Simulation summary

Sb(SeO$_3$)F$_3$ (space group No. 143) by vdW-DF-cx → heat of formation -1.56 eV per atom
Gd8AgGa7O24 (space group P21/m) by r²SCAN → heat of formation -2.79 eV per atom
potassium hafnium selenide (K$_2$Hf$_2$Se$_5$) (space group No. 36) by r²SCAN → heat of formation -1.49 eV per atom
copper magnesium manganese oxide (CuMg$_8$Mn$_7$O$_{24}$) (space group No. 2) by r²SCAN+U → heat of formation -2.26 eV per atom
rubidium potassium lithium oxide (RbKLi$_2$O$_2$) (space group No. 129) by r²SCAN+rVV10 → heat of formation -1.57 eV per atom
ilmenite-type ZnGeO$_3$ (space group No. 148) by HSE06 → heat of formation -1.64 eV per atom
WZ AlAs by HSE06 → heat of formation -0.61 eV per atom; vs experiment: AlAs (F-43m): formation enthalpy = -28 kcal/mol
BaCa7Mn15BeP16 (space group P3m1) by HSE06 → heat of formation -0.95 eV per atom
Ti$_3$MoGe$_4$Sb$_4$ (space group No. 12) by r²SCAN → heat of formation -0.36 eV per atom
AgBi$_2$TaTe$_2$O$_{10}$ (space group No. 2) by HSE06 → heat of formation -1.36 eV per atom
Ba3Ni2Cr(P2O7)3 (space group P-1) by r²SCAN+U → heat of formation -2.66 eV per atom
strontium praseodymium lutetium oxide (SrPr$_2$Lu$_2$O$_7$) (space group No. 4) by r²SCAN → heat of formation -3.57 eV per atom